First-principles data

Zn4ZrSnSiGeN8 in P1 was studied in HSE06, where its calculated band gap equals 3.05 eV.